Simulation summary

Formula	Space group	System	Method	Result
rhenium sulfide selenide	P-1	temperature: 300	r2SCAN+rVV10	lattice thermal conductivity along the most conductive direction at room temperature (dispersion-corrected r2SCAN) 46.4 W m-1 K-1; isotopically pure average lattice thermal conductivity at room temperature (r2SCAN, BTE) 29.11 W m-1 K-1; Γ_4ph/Γ_total of heat-carrying phonons at room temperature (r2SCAN, BTE) 1.0 %; mean free path above which phonons carry half of the heat at room temperature (Boltzmann transport, r²SCAN) 158.6 nm; BTE-calculated LTC along the a axis at room temperature using r2SCAN 45.62 W m-1 K-1; BTE-calculated b-direction phonon thermal conductivity κph at room temperature in r2SCAN 38.07 W m-1 K-1
CaY2S3	P-3m1	-	r2SCAN meta-GGA	formation enthalpy -2.33 eV per atom
PdPt2Be6	C222	spin-orbit: if heavy	the Boltzmann equation for a metal (on r2SCAN's electron-phonon coupling, with PBEsol's spin-orbit correction)	phonon-limited electrical resistivity at room temperature 20.38 micro-ohm cm; phonon-limited resistivity at room temperature along the most conductive direction (r2SCAN, with any spin-orbit correction) 18.17 micro-ohm cm; r2SCAN electrical resistivity anisotropy ratio (max/min, including any SOC correction) 1.29; conduction-electron mean free path at room temperature calculated with r2SCAN plus any correction for spin-orbit interaction 9.7 nm; r2SCAN Drude scattering time τ of electrons at room temperature, including any SOC correction 12.6 fs; r2SCAN resistivity of a square wire of width 8 nm at room temperature, including any spin-orbit correction 31.0 micro-ohm cm
Cs2CuVO5	P21/m	-	r2SCAN+U	density ρ 4.20 g cm⁻³; decomposition energy ΔEd (compound minus competing phases) 74 meV/atom
Ti2MoSi2N6	P63/mmc	-	r2SCAN meta-GGA	bulk modulus K 113 GPa
Ti8C3N2	C2/m	-	r2SCAN meta-GGA	bulk modulus K 181 GPa
RbTe2O6	C2/m	-	r2SCAN meta-GGA	bulk modulus K 87 GPa
Sc4Ga4Ti7GeNb4Sb4O48	Cm	-	HSE06 hybrid DFT	theoretical energy band gap 3.96 eV
Li2LaScCd2Sb4	P-3m1	-	DFT (PBEsol)	mean atomic volume 25.8 Å³ per atom
rhenium triboride	P-6m2	-	DFT (PBEsol)	density ρ 10.91 g cm⁻³; decomposition energy ΔEd (compound minus competing phases) 19 meV/atom; N(EF) 0.16 per eV per atom
BaWNF5	Cm	-	HSE06 hybrid DFT	ε(0) 10.7
cobalt pyrovanadate	P21/c	-	r2SCAN+U	maximum local magnetic moment 2.59 μ_B; volume magnetization μ0M 0.00 T; energy advantage of parallel spin alignment over the best alternative arrangement -3 meV per magnetic atom
PtAl4	Cmmm	-	r2SCAN meta-GGA	net magnetic moment μ 0.00 μ_B/atom
RhBi	P6/mmm	-	rev-vdW-DF2	net magnetic moment μ 0.00 μ_B/atom
HfTiSn2O6	R3m	gap: HSE06, wavelength: 589, thickness: 500	r2SCAN with independent particles and HSE06's gap, at long wavelengths	zero-frequency IPA refractive index n(0) 2.38; zero-frequency birefringence at the independent-particle level 0.131
Ni3InGeSi	P-6m2	-	r2SCAN meta-GGA	bulk modulus K 153 GPa